At the r²SCAN level, TiNi6Cu (space group P4/mmm) shows an average Bader charge of Ti of 1.44 e, an average Bader charge of Ni of -0.25 e and an average Bader charge of Cu of 0.05 e. At the r²SCAN+rVV10 level, AgSn5Te6 (space group C2/m) shows an average Bader charge of Ag of 0.23 e, an average Bader charge of Sn of 0.69 e and an average Bader charge of Te of -0.61 e. At the r²SCAN+rVV10 level, Li3LuBr6 (space group C2) shows an average Bader charge of Li of 0.91 e, an average Bader charge of Lu of 2.04 e and an average Bader charge of Br of -0.80 e. According to r²SCAN, LaCo2B6 (space group Immm) has an average Bader charge of La of 1.55 e, an average Bader charge of Co of 0.29 e and an average Bader charge of B of -0.35 e. According to r²SCAN+U, Cs4NpO5 (space group I4) has an average Bader charge of Cs of 0.83 e, an average Bader charge of Np of 2.69 e and an average Bader charge of O of -1.20 e. At the r²SCAN+rVV10 level, Pt2PoSe3 (space group C2/m) shows an average Bader charge of Pt of -0.01 e, an average Bader charge of Po of 0.48 e and an average Bader charge of Se of -0.15 e. According to r²SCAN, Zn3SnF8 (space group Cm) has an average Bader charge of Zn of 1.51 e, an average Bader charge of Sn of 1.63 e and an average Bader charge of F of -0.77 e. According to r²SCAN+U, Mn2GeO4 (space group Imma) has an average Bader charge of Mn of 1.54 e, an average Bader charge of Ge of 2.43 e and an average Bader charge of O of -1.38 e. According to r²SCAN+rVV10, K3TaPo3Se (space group R3m) has an average Bader charge of K of 0.80 e, an average Bader charge of Ta of 1.45 e, an average Bader charge of Po of -0.94 e and an average Bader charge of Se of -1.01 e. According to r²SCAN, Ni15AlSn4 (space group P4/mmm) has an average Bader charge of Ni of -0.29 e, an average Bader charge of Al of 1.98 e and an average Bader charge of Sn of 0.58 e. According to r²SCAN, LaAg2PuO2Se2 (space group P4mm) has an average Bader charge of Ag of 0.25 e, an average Bader charge of La of 2.05 e, an average Bader charge of Pu of 2.03 e, an average Bader charge of O of -1.33 e and an average Bader charge of Se of -0.95 e. At the r²SCAN level, Hf2ZrNbO (space group P4/mmm) shows an average Bader charge of Hf of 0.80 e, an average Bader charge of Zr of 0.98 e, an average Bader charge of Nb of -1.02 e and an average Bader charge of O of -1.56 e.